Relaxed structures from a DFT study of interstitial Li at the perfect screw dislocation in GaP (F-43m)

They can include metastable forms and reference structures, such as a clean host or a free molecule. Learned potentials proposed many of the starting structures, and made any amorphous part.

The defect in the dipole's cell (Ga288LiP288, net moment 1 μB), relaxed in r2SCAN:
577
Lattice="20.4179 -18.8984 1.9269 19.8643 18.8984 -1.9277 0 0 15.4207" pbc="T T T"
Ga 28.947 9.838 -0.938
P 13.311 8.987 -0.721
P 26.707 9.097 -0.729
Ga 13.307 6.628 -0.649
Ga 15.535 9.789 -0.574
Ga 24.452 13.038 -0.574
P 17.797 5.889 -0.484
P 24.483 5.945 -0.543
Ga 20.017 6.699 -0.468
P 20.009 9.059 -0.509
Ga 22.233 9.868 -0.547
P 15.535 12.149 -0.541
P 22.226 12.229 -0.488
Ga 17.754 12.959 -0.454
Ga 17.824 3.532 -0.344
P 17.734 15.318 -0.312
Ga 19.944 16.14 -0.284
Ga 39.152 0.387 0.022
P 19.872 18.494 -0.029
Ga 5.566 0.462 0.098
P 24.706 -3.514 0.377
Ga 13.577 -2.842 0.366
P 5.476 2.808 0.371
Ga 34.596 3.483 0.421
Ga 26.93 -2.701 0.46
Ga 28.883 0.46 0.528
P 32.38 2.656 0.595
Ga 7.701 3.557 0.608
Ga 11.351 -6.052 0.742
P 11.395 -3.733 0.661
P 7.702 5.927 0.71
P 29.23 -6.671 0.81
Ga 30.083 6.681 0.864
P 9.942 9.037 0.947
P 30.083 9.046 0.942
Ga 9.934 6.671 1.027
P 9.09 -6.7 1.072
Ga 31.456 -5.918 1.162
Ga 27.822 3.654 1.244
P 27.83 5.99 1.161
Ga 12.185 9.774 1.168
Ga 25.589 9.89 1.235
P 31.44 -3.538 1.251
P 12.239 2.679 1.293
P 14.441 5.855 1.321
P 25.591 12.255 1.307
Ga 16.665 6.657 1.421
Ga 23.362 6.731 1.392
P 16.66 9.018 1.37
P 23.36 9.092 1.365
Ga 18.883 9.825 1.419
Ga 14.413 12.926 1.378
P 4.557 -3.496 1.519
Ga 33.675 -2.815 1.535
Ga 6.769 -2.661 1.452
P 10.304 -0.552 1.502
P 25.62 2.793 1.522
Ga 14.455 3.494 1.467
P 21.141 5.921 1.467
P 18.874 12.185 1.467
Ga 21.094 12.996 1.464
P 18.947 2.742 1.619
Ga 21.159 3.561 1.603
P 21.063 15.354 1.615
Ga 12.442 0.355 1.843
Ga 25.579 0.424 1.828
P 33.588 -0.464 1.892
P 16.819 -0.434 1.946
P 23.4 -0.382 1.913
Ga 2.199 0.424 1.927
Ga 19.021 0.389 1.894
P 6.689 -0.322 2.005
Ga 35.809 0.36 1.952
P 19.226 -16.155 2.203
Ga 21.441 -15.335 2.218
P 21.335 -3.547 2.201
Ga 16.886 -2.791 2.187
Ga 23.548 -2.729 2.239
P 19.148 -6.714 2.349
P 14.673 -3.604 2.313
P 35.741 2.711 2.298
Ga 4.363 3.588 2.31
P 21.418 -12.975 2.351
Ga 16.942 -12.244 2.396
Ga 23.64 -12.17 2.423
P 16.935 -9.882 2.446
Ga 19.159 -9.076 2.397
Ga 14.684 -5.963 2.443
Ga 21.37 -5.906 2.353
P 14.716 -13.048 2.493
P 23.639 -9.807 2.451
P 25.869 -6.636 2.509
P 28.13 -3.474 2.522
Ga 10.198 -2.799 2.498
Ga 25.865 -8.999 2.58
P 8.827 2.886 2.621
Ga 31.232 3.515 2.638
Ga 12.459 -9.109 2.652
P 12.461 -6.753 2.667
Ga 28.11 -5.855 2.68
P 31.224 5.881 2.731
Ga 8.747 0.565 2.896
Ga 28.952 9.857 2.917
Ga 28.823 0.62 3.037
P 11.081 5.869 3.02
P 32.612 -6.771 3.081
Ga 7.965 -5.86 3.059
Ga 11.079 3.498 3.118
Ga 26.705 6.749 3.131
P 13.307 9.004 3.14
P 26.711 9.107 3.134
P 7.989 -3.483 3.22
Ga 30.349 -2.803 3.227
P 28.965 2.938 3.154
Ga 13.312 6.642 3.211
P 24.483 5.953 3.312
P 20.007 9.052 3.346
Ga 15.535 9.793 3.283
Ga 22.231 9.861 3.308
P 15.532 12.154 3.318
Ga 24.45 13.029 3.275
P 34.826 -3.614 3.437
Ga 24.494 3.594 3.436
P 17.79 5.878 3.372
Ga 20.013 6.691 3.386
P 22.225 12.222 3.366
Ga 17.753 12.962 3.404
Ga 3.411 -2.721 3.505
P 15.59 2.703 3.454
P 22.281 2.78 3.548
Ga 17.812 3.517 3.514
P 17.729 15.322 3.548
Ga 37.036 -2.794 3.56
Ga 19.94 16.143 3.577
P 3.27 -0.376 3.834
P 20.135 -0.407 3.842
P 36.988 -0.437 3.815
P 26.777 -0.327 3.776
Ga 15.631 0.357 3.817
Ga 22.319 0.425 3.811
P 19.863 18.498 3.844
P 13.384 -0.458 3.917
Ga 5.45 0.429 3.918
Ga 32.598 0.361 3.922
Ga 39.185 0.389 3.857
P 22.566 -16.121 4.123
P 18.007 -3.581 4.128
Ga 20.217 -2.761 4.1
Ga 18.097 -15.376 4.163
P 24.694 -3.499 4.227
Ga 13.527 -2.807 4.221
P 5.488 2.799 4.227
P 18.071 -13.014 4.303
Ga 20.294 -12.204 4.287
P 20.285 -9.842 4.327
P 22.501 -6.672 4.305
Ga 18.031 -5.939 4.27
Ga 26.91 -2.671 4.301
P 30.455 -0.552 4.256
Ga 34.607 3.499 4.286
P 24.761 -12.952 4.357
Ga 15.817 -9.106 4.39
Ga 22.511 -9.036 4.363
P 15.812 -6.746 4.356
Ga 24.727 -5.864 4.392
Ga 13.596 -12.261 4.464
Ga 26.986 -12.166 4.527
P 13.594 -9.905 4.532
P 26.987 -9.808 4.53
P 11.28 -3.507 4.497
P 32.388 2.687 4.46
Ga 7.692 3.673 4.504
Ga 11.302 -5.902 4.59
P 7.686 6.003 4.579
Ga 29.224 -9.061 4.749
P 29.234 -6.7 4.666
Ga 30.075 6.685 4.718
P 9.945 9.045 4.804
P 30.082 9.049 4.793
P 9.082 -6.673 4.933
Ga 9.939 6.683 4.88
Ga 31.496 -6.055 4.995
P 27.83 5.974 5.034
Ga 12.185 9.778 5.046
P 31.541 -3.733 5.066
Ga 27.815 3.621 5.133
Ga 25.58 9.894 5.091
P 12.227 2.632 5.179
P 14.435 5.839 5.179
Ga 23.359 6.728 5.248
P 16.659 9.013 5.225
P 23.356 9.089 5.221
P 25.577 12.251 5.167
Ga 14.413 12.924 5.243
Ga 6.788 -2.696 5.28
Ga 14.448 3.47 5.333
P 21.138 5.922 5.323
Ga 16.661 6.65 5.277
Ga 18.883 9.824 5.274
P 18.878 12.186 5.321
Ga 21.1 12.999 5.317
P 4.564 -3.511 5.368
Ga 33.725 -2.846 5.379
P 25.606 2.817 5.375
Ga 8.718 0.524 5.513
P 18.947 2.743 5.473
Ga 21.16 3.563 5.457
P 21.074 15.36 5.467
P 33.784 -0.49 5.72
P 16.819 -0.44 5.745
Ga 19.014 0.387 5.724
Ga 25.638 0.465 5.651
P 6.58 -0.371 5.793
P 23.442 -0.366 5.76
Ga 2.202 0.423 5.815
Ga 35.938 0.362 5.796
Ga 12.354 0.32 5.913
Ga 16.879 -2.793 6.029
P 19.232 -16.156 6.056
Ga 21.444 -15.34 6.07
P 14.668 -3.61 6.138
P 21.34 -3.54 6.062
Ga 23.553 -2.716 6.098
P 35.761 2.705 6.147
P 21.42 -12.98 6.205
P 19.151 -6.71 6.209
Ga 21.373 -5.901 6.211
Ga 4.361 3.587 6.151
Ga 16.946 -12.238 6.255
Ga 23.642 -12.174 6.279
P 16.937 -9.876 6.306
P 23.634 -9.814 6.305
Ga 19.162 -9.071 6.256
Ga 14.683 -5.969 6.284
P 28.088 -3.522 6.344
P 14.721 -13.037 6.358
Ga 25.863 -9.025 6.43
P 25.855 -6.663 6.357
P 8.822 2.763 6.412
Ga 12.457 -9.108 6.475
P 12.455 -6.749 6.463
Ga 28.088 -5.887 6.525
P 30.439 -0.578 6.54
Ga 31.192 3.508 6.501
Ga 10.198 -2.893 6.567
P 31.208 5.877 6.585
Ga 28.946 9.845 6.774
Ga 7.946 -5.872 6.927
Ga 30.339 -2.911 6.871
P 10.292 -0.568 6.908
Ga 11.041 3.501 6.949
P 11.067 5.867 6.872
P 32.608 -6.768 6.975
P 28.949 2.814 7.009
Ga 26.694 6.768 6.977
P 13.311 8.986 6.997
P 26.703 9.115 6.987
P 7.95 -3.509 7.107
Ga 13.307 6.627 7.065
Ga 15.536 9.788 7.139
Ga 24.453 13.037 7.138
P 17.798 5.889 7.229
P 24.48 5.954 7.17
Ga 20.019 6.699 7.244
P 20.01 9.059 7.204
Ga 22.234 9.868 7.165
P 15.535 12.148 7.175
P 22.227 12.229 7.224
P 34.822 -3.617 7.314
P 15.616 2.709 7.316
Ga 24.492 3.595 7.305
Ga 17.754 12.958 7.258
Ga 37.03 -2.797 7.425
Ga 3.424 -2.714 7.355
P 22.279 2.78 7.406
Ga 17.826 3.532 7.37
P 17.733 15.317 7.403
Ga 19.944 16.138 7.429
P 26.671 -0.388 7.631
Ga 32.503 0.313 7.564
P 3.352 -0.365 7.699
P 20.118 -0.4 7.696
P 36.98 -0.443 7.71
Ga 15.791 0.367 7.669
Ga 22.322 0.424 7.656
Ga 39.169 0.387 7.733
P 19.872 18.493 7.689
P 13.641 -0.484 7.755
Ga 5.568 0.461 7.81
Ga 28.785 0.565 7.759
P 22.563 -16.119 7.983
Ga 18.107 -15.37 8.019
P 17.995 -3.573 7.982
Ga 20.209 -2.756 7.954
Ga 20.297 -12.205 8.141
Ga 18.023 -5.934 8.126
P 24.693 -3.518 8.079
Ga 13.578 -2.84 8.078
P 5.477 2.808 8.082
Ga 34.587 3.468 8.125
P 18.076 -13.012 8.157
P 24.763 -12.951 8.215
P 20.286 -9.844 8.181
Ga 15.807 -9.101 8.247
Ga 22.51 -9.04 8.219
P 15.8 -6.738 8.212
P 22.499 -6.679 8.16
Ga 24.724 -5.878 8.246
Ga 26.917 -2.715 8.164
Ga 13.581 -12.249 8.321
P 32.361 2.631 8.28
Ga 7.702 3.558 8.319
Ga 26.983 -12.148 8.411
P 13.575 -9.881 8.387
P 26.986 -9.794 8.399
P 11.396 -3.731 8.373
P 7.703 5.928 8.422
P 29.226 -6.686 8.517
Ga 11.352 -6.049 8.454
Ga 29.229 -9.052 8.608
Ga 30.084 6.692 8.577
Ga 9.935 6.674 8.738
P 9.941 9.04 8.659
P 30.085 9.054 8.653
P 9.091 -6.694 8.784
Ga 31.456 -5.937 8.843
P 31.45 -3.563 8.897
P 27.828 6.015 8.874
Ga 12.18 9.79 8.879
P 12.239 2.681 9.005
Ga 27.834 3.687 8.95
P 14.44 5.858 9.036
Ga 25.589 9.893 8.954
P 25.592 12.258 9.022
Ga 16.665 6.659 9.133
Ga 23.362 6.734 9.106
P 16.659 9.02 9.084
P 23.36 9.095 9.078
Ga 18.882 9.827 9.131
Ga 14.404 12.938 9.086
P 4.557 -3.497 9.232
Ga 33.678 -2.81 9.226
Ga 6.769 -2.66 9.163
P 10.304 -0.55 9.213
P 25.632 2.811 9.226
Ga 14.454 3.496 9.18
P 21.142 5.922 9.18
P 18.872 12.187 9.181
Ga 21.093 12.997 9.176
P 18.95 2.743 9.333
Ga 21.162 3.562 9.317
P 21.061 15.354 9.329
P 33.562 -0.462 9.538
Ga 25.603 0.446 9.532
P 23.423 -0.375 9.625
Ga 2.199 0.423 9.641
Ga 12.442 0.356 9.555
Ga 19.026 0.39 9.613
Ga 35.792 0.353 9.632
P 16.823 -0.433 9.661
P 6.689 -0.322 9.717
P 19.229 -16.156 9.916
Ga 21.442 -15.336 9.93
P 21.341 -3.544 9.912
Ga 16.888 -2.79 9.9
P 14.675 -3.603 10.025
Ga 23.557 -2.725 9.953
P 35.729 2.702 10.005
Ga 4.363 3.588 10.022
P 21.417 -12.976 10.062
Ga 16.938 -12.25 10.106
Ga 23.639 -12.173 10.134
Ga 19.158 -9.077 10.108
P 19.149 -6.714 10.06
Ga 21.372 -5.904 10.064
P 14.71 -13.059 10.2
P 16.933 -9.885 10.156
P 23.636 -9.81 10.162
P 25.862 -6.646 10.216
Ga 14.686 -5.962 10.154
P 28.114 -3.501 10.207
Ga 10.199 -2.798 10.21
Ga 25.861 -9.006 10.29
Ga 28.948 0.564 10.27
P 8.827 2.887 10.333
Ga 31.225 3.498 10.341
Ga 12.461 -9.106 10.364
P 12.463 -6.75 10.378
Ga 28.1 -5.869 10.384
P 31.224 5.868 10.433
Ga 8.746 0.566 10.607
Ga 28.953 9.856 10.631
P 11.081 5.873 10.732
P 32.599 -6.751 10.791
Ga 7.966 -5.858 10.772
Ga 30.343 -2.815 10.828
P 28.973 2.864 10.817
Ga 11.079 3.501 10.83
Ga 26.71 6.744 10.85
P 7.99 -3.482 10.932
Ga 13.309 6.652 10.922
P 13.301 9.018 10.852
P 26.714 9.104 10.852
P 24.486 5.954 11.026
Ga 15.531 9.802 10.993
Ga 22.23 9.862 11.021
P 15.523 12.164 11.028
Ga 24.449 13.03 10.989
P 34.808 -3.601 11.147
Ga 24.503 3.596 11.143
P 17.79 5.879 11.083
Ga 20.012 6.693 11.098
P 20.007 9.053 11.057
P 22.225 12.222 11.077
Ga 17.745 12.968 11.114
Ga 3.409 -2.722 11.217
P 15.59 2.703 11.165
Ga 17.812 3.518 11.225
Ga 37.021 -2.79 11.268
P 22.291 2.78 11.261
P 17.717 15.328 11.258
Ga 19.93 16.145 11.287
P 26.876 -0.31 11.447
P 3.268 -0.376 11.548
P 36.957 -0.434 11.518
Ga 15.63 0.357 11.528
Ga 22.345 0.425 11.528
P 30.433 -0.607 11.585
P 13.383 -0.457 11.628
P 20.154 -0.404 11.558
Ga 32.55 0.326 11.597
Ga 5.448 0.43 11.63
Ga 39.163 0.387 11.565
P 19.849 18.499 11.553
P 22.566 -16.121 11.835
P 18.012 -3.58 11.839
Ga 20.224 -2.76 11.812
Ga 18.087 -15.38 11.872
P 24.713 -3.494 11.935
Ga 13.527 -2.808 11.932
P 5.489 2.8 11.938
P 18.067 -13.018 12.013
Ga 20.291 -12.205 11.998
P 20.285 -9.842 12.037
P 22.506 -6.67 12.015
Ga 18.033 -5.939 11.982
Ga 26.936 -2.661 12
Ga 34.588 3.483 11.998
P 24.762 -12.951 12.068
Ga 15.816 -9.108 12.101
Ga 22.511 -9.034 12.074
P 15.813 -6.748 12.066
Ga 24.734 -5.86 12.102
Ga 13.595 -12.268 12.173
Ga 26.987 -12.163 12.238
P 13.594 -9.91 12.242
P 26.988 -9.805 12.241
P 11.28 -3.507 12.208
P 32.371 2.661 12.165
Ga 7.692 3.676 12.215
Ga 11.302 -5.902 12.302
P 7.687 6.006 12.29
P 29.233 -6.689 12.374
Ga 30.087 6.671 12.427
Ga 29.224 -9.051 12.46
P 30.083 9.037 12.502
P 9.943 9.054 12.515
P 9.083 -6.674 12.645
Ga 9.939 6.69 12.591
Ga 31.488 -6.007 12.708
P 27.849 5.934 12.738
P 31.504 -3.682 12.761
Ga 27.843 3.574 12.848
Ga 12.179 9.801 12.758
Ga 25.58 9.891 12.804
P 12.226 2.632 12.888
P 14.434 5.841 12.886
P 16.657 9.016 12.932
P 23.356 9.087 12.933
P 25.577 12.249 12.879
Ga 6.788 -2.696 12.991
Ga 14.447 3.471 13.042
P 21.138 5.921 13.033
Ga 16.659 6.652 12.986
Ga 23.359 6.726 12.96
Ga 18.881 9.826 12.983
P 18.875 12.188 13.029
Ga 14.404 12.937 12.955
Ga 21.098 13.001 13.027
P 4.563 -3.51 13.08
Ga 33.695 -2.825 13.089
Li 28.79 0.585 13.108
P 25.618 2.811 13.084
Ga 8.717 0.525 13.224
P 18.949 2.742 13.182
Ga 21.162 3.562 13.166
P 21.071 15.362 13.175
P 33.724 -0.473 13.445
Ga 19.016 0.387 13.431
Ga 25.691 0.46 13.356
P 6.58 -0.371 13.504
P 16.821 -0.441 13.453
P 23.488 -0.371 13.476
Ga 2.192 0.424 13.524
Ga 35.891 0.353 13.503
Ga 12.351 0.32 13.623
Ga 16.879 -2.795 13.739
P 19.224 -16.157 13.765
Ga 21.439 -15.341 13.779
P 14.668 -3.612 13.848
P 21.352 -3.538 13.773
Ga 23.571 -2.723 13.811
P 21.419 -12.98 13.915
P 19.154 -6.71 13.919
Ga 21.377 -5.9 13.922
P 35.752 2.701 13.86
Ga 4.359 3.588 13.861
Ga 16.94 -12.243 13.965
Ga 23.642 -12.172 13.989
P 16.936 -9.88 14.017
P 23.636 -9.811 14.016
Ga 19.161 -9.072 13.966
Ga 14.682 -5.971 13.994
P 14.715 -13.049 14.067
Ga 25.866 -9.017 14.14
P 25.863 -6.653 14.068
P 28.107 -3.496 14.059
P 8.822 2.764 14.122
Ga 12.457 -9.113 14.185
P 12.454 -6.753 14.173
Ga 28.096 -5.863 14.233
Ga 31.188 3.479 14.224
Ga 10.197 -2.893 14.277
P 31.209 5.856 14.297
Ga 7.946 -5.873 14.638
Ga 30.356 -2.853 14.617
P 10.291 -0.568 14.619
P 30.483 -0.539 14.628
P 11.067 5.868 14.58
P 32.595 -6.739 14.692
Ga 11.04 3.501 14.658
Ga 26.703 6.743 14.682
P 7.95 -3.511 14.817
P 28.968 2.71 14.756
P 34.804 -3.604 15.024
P 15.615 2.708 15.023
Ga 24.495 3.585 15.018
Ga 37.016 -2.791 15.138
Ga 3.422 -2.712 15.065
P 22.28 2.777 15.113
P 3.349 -0.363 15.406
P 20.122 -0.402 15.399
P 26.745 -0.368 15.388
P 36.956 -0.437 15.421
Ga 32.513 0.324 15.384
Ga 15.79 0.366 15.375
Ga 22.329 0.421 15.358
P 13.64 -0.486 15.463
P 22.56 -16.118 15.692
Ga 18.098 -15.373 15.728
P 17.995 -3.574 15.691
Ga 20.21 -2.757 15.662
Ga 18.023 -5.935 15.835
P 18.074 -13.014 15.867
P 24.763 -12.949 15.925
Ga 20.296 -12.205 15.85
P 20.288 -9.844 15.892
Ga 22.512 -9.038 15.929
P 15.799 -6.74 15.922
P 22.504 -6.677 15.872
Ga 13.579 -12.258 16.032
Ga 15.805 -9.104 15.957
Ga 24.73 -5.874 15.957
Ga 26.983 -12.144 16.122
P 13.573 -9.887 16.097
P 26.988 -9.788 16.11
Ga 29.23 -9.041 16.32
